DFT results

* orthorhombic Sn4Pd (No. 68), r2SCAN structure, axes c < a < b: HSE06 Sharvin conductance per unit area through the (001) plane 0.392 ×10¹⁵ S/m², Sharvin conductance per unit area through the (100) plane 0.394 ×10¹⁵ S/m², Sharvin conductance per unit area through the (010) plane 0.354 ×10¹⁵ S/m², Sharvin conductance per unit area through the (110) plane 0.398 ×10¹⁵ S/m², Sharvin conductance per unit area through the (101) plane 0.390 ×10¹⁵ S/m², Sharvin conductance per unit area through the (011) plane 0.401 ×10¹⁵ S/m²
* YMoC2 (Pnma), r2SCAN structure, axes b < a < c: PBEsol Sharvin conductance per unit area through the (001) plane 0.385 ×10¹⁵ S/m², Sharvin conductance per unit area through the (100) plane 0.307 ×10¹⁵ S/m², Sharvin conductance per unit area through the (010) plane 0.428 ×10¹⁵ S/m², Sharvin conductance per unit area through the (110) plane 0.405 ×10¹⁵ S/m², Sharvin conductance per unit area through the (101) plane 0.340 ×10¹⁵ S/m², Sharvin conductance per unit area through the (011) plane 0.422 ×10¹⁵ S/m²
* beta-Pd3Mg, r2SCAN structure: PBEsol Sharvin conductance per unit area through the (001) plane 0.938 ×10¹⁵ S/m², Sharvin conductance per unit area through the (110) plane 0.980 ×10¹⁵ S/m², Sharvin conductance per unit area through the (111) plane 0.990 ×10¹⁵ S/m²
* orthorhombic NiSrGe (No. 62), r2SCAN structure, axes b < a < c: PBEsol Sharvin conductance per unit area through the (111) plane 0.327 ×10¹⁵ S/m²